A neutral F interstitial in B2PSb (R3m) (32-atom cell) was studied in GGA-PBEsol (remark: doubtful: the moment doesn't fit the electron count, so bands are partly filled on this k-mesh), where its net spin moment of the cell equals 0.556 μB and its largest spin moment on one atom equals 0.047 μB.
monoclinic Ge<sub>4</sub>Se<sub>3</sub>S (Cm) was studied in rev-vdW-DF2, where its density of states within about 0.4 eV of the Fermi level equals 0.095 states/eV per atom and its energy of mixing from GeS and GeSe in the P3m1 structure equals 3.622 meV/atom.
Neutral interstitial O in orthorhombic InGaAsSb (P222<sub>1</sub>) (32-atom supercell) was studied in HSE06, where its computed widest gap near the Fermi level equals 0.450 eV and its computed gap between filled and empty levels equals 0.450 eV.
Within HSE06, a neutral Ag-on-Bi antisite defect (site 2 of 2) in rhombohedral PtAgBi<sub>2</sub>O<sub>6</sub> (R3) (30-atom supercell, referenced to the pure elements) (remark: doubtful: it includes the strain energy of another functional's geometry) is found to have a formation energy of 2.91 eV.
triclinic NiPtSe<sub>4</sub> (P1) was studied in HSE06, where its computed band gap equals 0.00 eV.
hexagonal Cu<sub>2</sub>Si (P-62m) was studied in GGA-PBEsol, where its density of states within about 0.2 eV of the Fermi level equals 0.233 states/eV per atom.
Within r²SCAN, Al substituting for Sn in Au7AgSn2Sb2 (C2/m) (1 in 8) is found to have a substitution energy of -0.36 eV.
Within HSE06, the (100) tetragonal Zr<sub>8</sub>Au surface (I4/mmm) (thickness t = 4.8 Å) is found to have a work function of 3.33 eV.
The (100) surface of LaZn3Si (I4mm) (8.3 Å film) was studied in r2SCAN+SOC, where its density of states within about 0.2 eV of the Fermi level equals 0.589 states/eV per atom.
the (110) tetragonal Fe<sub>5</sub>Pt<sub>2</sub>PdNi<sub>2</sub> surface (P4/mmm) (thickness t = 3.7 Å) was studied in r²SCAN (remark: doubtful: it includes the strain energy of another functional's geometry), where its surface energy equals 2.18 J/m2.
Sr replacing Ca in tetragonal CaMgLa<sub>2</sub> (P4/mmm) (site fraction 1/8) was studied in LDA, where its density of states within about 0.4 eV of the Fermi level equals 1.367 states/eV per atom.
Within GGA-PBEsol, Au4Ag3 (Immm) (remark: without LO-TO splitting) is found to have a highest zone-center phonon frequency of 160 cm-1.
Within r²SCAN, orthorhombic Ni<sub>2</sub>In<sub>3</sub>Sb (Fmm2) is found to have a lattice constant a of 5.465 Å, a lattice constant b of 8.841 Å, a lattice constant c of 9.206 Å, a density of 8.715 g/cm³, a mean distance to the nearest neighbour of 2.723 Å and a mean distance from Sb to its 15 nearest neighbours of 3.168 Å.
cubic AuIn<sub>2</sub> (Fm-3m) was studied in WC (remark: doubtful), where its density of states within about 0.4 eV of the Fermi level equals 0.311 states/eV per atom.
Within r²SCAN, Eu replacing Sr in tetragonal Ba<sub>2</sub>SrIn (P4/mmm) (site fraction 1/8) is found to have a density of states within about 0.4 eV of the Fermi level of 1.020 states/eV per atom, a spin polarisation near the Fermi level of 3.48 %, a net spin moment of the cell of 7.725 μB and a largest spin moment on one atom of 7.441 μB.
The (010) surface of KHO (P21/c) (5.9 Å film) was studied in optB88-vdW (remark: doubtful: it includes the strain energy of another functional's geometry), where its surface energy equals 0.54 J/m2.